DFT results

With LAK with a full core hole on r2SCAN geometries, we obtain for the O atom (of those within 4 Å) whose 1s level changes most at an O vacancy (charge +2) in amorphous InGaZnO4 of low density (5.53 g/cm³) (remark: such values missed their lab check; a learned potential made the glass; some sites include a lasting rearrangement of the glass) a shift of the centroid of the O K-edge absorption (relative to the same atom without the defect, mean over 16 sites) of -0.10 eV, a shift of the centroid of the O K-edge absorption (relative to the same atom without the defect, lowest of 16 sites) of -0.39 eV, a shift of the centroid of the O K-edge absorption (relative to the same atom without the defect, highest of 16 sites) of 0.51 eV and a scatter (1σ) of the shift of the centroid of the O K-edge absorption (over 16 sites) of 0.22 eV.